First-principles data

a single Ru adatom on Co(0001) with 0.25 ML Ag substituted into the top layer was studied in transition-state theory on RPBE (remark: not checked against measurements; the added element's arrangement is assumed), where its Γ_hop per path in the easiest direction at 25 °C equals 4.1e-08 s⁻¹, its Γ_hop per path in the easiest direction at 100 °C equals 0.00040 s⁻¹, its Γ_hop per path in the easiest direction at 250 °C equals 15 s⁻¹ and its Γ_hop per path in the easiest direction at 400 °C equals 4900 s⁻¹.

Within transition-state theory on PBEsol, a single Mo adatom on Rh(110) (remark: the same calculation in r2SCAN+rVV10 missed its lab check on barriers; the adatom is metastable, as it's lower once it enters or rearranges the surface) is found to have a Γ_hop per path in the easiest direction at 25 °C of 310000 s⁻¹, a Γ_hop per path in the easiest direction at 100 °C of 7.2e+06 s⁻¹, a Γ_hop per path in the easiest direction at 250 °C of 2.6e+08 s⁻¹ and a Γ_hop per path in the easiest direction at 400 °C of 1.9e+09 s⁻¹.